DFT results

[rev-vdW-DF2 on r²SCAN+rVV10 geometries] low-density amorphous form of SiO2, reaction Si-O + H2 → Si-H + H-O of one molecule with one Si-O bond, single reaction site picked for a low TS: breaking bond 1.62 Å, first shell of attacked Si 4 O, first shell of leaving O 2 Si, angle at leaving atom 129° (remark: barely checked against measurements; the glass is a bond-switching model; probably about 0.2 eV too low, to judge by coupled cluster on molecules): reaction barrier measured from the free molecule and the empty glass = 1.96 eV, energy barrier relative to the most stable pre-reaction complex at the bond = 2.07 eV
[optB86b-vdW on r²SCAN geometries] Ta2AlC (space group P63/mmc), vanadium diffusion via vacancies, substituting for Al, as a complex with a vacant Al site (remark: the same calculation in r2SCAN missed its lab check): E_a for diffusion at constant c_v = 1.16 eV
[HSE06] V_O–N pair near the amorphous SiO2/β-Ga2O3(-201) heterointerface, 1.0 Å inside β-phase Ga2O3 from interface #1 (remark: one site in one model): net magnetic moment (spin only) in charge state +4 = 1 μ_B, d(N–O), shortest bond of the N atom, q = +4 = 1.125 Å, IAO-based partial atomic charge on N at total charge +4 = 0.15 e, highest Hirshfeld atomic spin density, on N, q = +4 = 0.47 μ_B
[B3LYP-D4/C-PCM] wet-chemical oxidation of the Ge-Ge bond in the germanium model cluster Ge(OH)3-GeH3 by aqueous H2O2 containing HF, multi-step oxidation pathway, 3 extra explicit waters, 1 mol L⁻¹ pre-associated etchant (remark: this method missed its lab check; B3LYP-D4 and ωB97M-V disagree, so the saddle may be misplaced; ωB97M-V's barriers for Ge and SiGe are far above those from measured etch rates): ΔG at 25 °C from the lower to the upper of the two points defining the ωB97M-V barrier = 88.7 kJ/mol